Computed values

Within MACE-MPA-0 (machine-learned potential), TiSi2O6 (C222) (P2 order with 67% unlike pairs) is found to have an energy relative to the C222 ordering with 67% unlike pairs of 5.704 meV/atom.